Calculated properties

| Formula | Method | Remark | Electron barrier [eV] | Hole barrier [eV] |
|---|---|---|---|---|
| P63/mmc Ta3AlC2(0001) on P-4m2 InGaP2(112) [zincblende (110)] | r²SCAN+rVV10 with HSE06 band edges | this method failed a lab check: a barrier's change between two metals on one substrate | 0.60 | 1.18 |
| Ti5Sn3 on Si(110) | r²SCAN with HSE06 band edges | this method failed its lab check | 0.48 | 0.64 |
| TaC(100)/single-layer SnS$_{2}$ contact | r²SCAN+rVV10 with HSE06 band edges | the sheet didn't stay whole; this method failed a lab check: a barrier's change between two contacts, against spectra | 0.061 | 2.402 |
| ReB$_{2}$/AlAs(110) stack | r²SCAN with HSE06 band edges | this method failed its lab check | 0.49 | 1.50 |
| ZrC/InGaP$_{2}$(001) stack | r²SCAN with HSE06 band edges | this method failed a lab check: a barrier's change between two contacts on one III–V crystal; this method failed a lab check: a barrier's change between two nitrides or other such compounds on Si or Ge | 0.44 | 1.30 |
| film of tetragonal MoSi$_{2}$(110) on cubic AlAs(110) | r²SCAN+rVV10 with HSE06 band edges | this method failed a lab check: a barrier's change between two metals on one substrate | 1.05 | 0.93 |
| I4/mmm WSi2(110) on P-3m1 La2O3(0001) | r²SCAN+rVV10 with HSE06 band edges | this method failed a lab check: a barrier's change between two metals on one substrate | 1.96 | 3.32 |
| Au(100)/single-layer phosphorene contact | r²SCAN+rVV10 with HSE06 band edges | this method failed a lab check: a barrier's change between two contacts, against spectra | 0.44 | 1.077 |
| PdSn$_{4}$/4H-SiC(0001) stack | r²SCAN with HSE06 band edges | this method failed its lab check | 1.54 | 1.59 |
| Ir$_{2}$Si/Si(001) stack, with segregated Hf | r²SCAN with HSE06 band edges | this method failed its lab check | 0.66 | 0.46 |
| film of fcc Ni(110) on cuprite Cu$_{2}$O(110) | r²SCAN+rVV10 with HSE06 band edges | this method failed a lab check: a barrier's change between two metals on one substrate | 0.88 | 1.08 |
| VPd$_{2}$/AlP(001) stack | r²SCAN with HSE06 band edges | this method failed its lab check | 0.79 | 1.47 |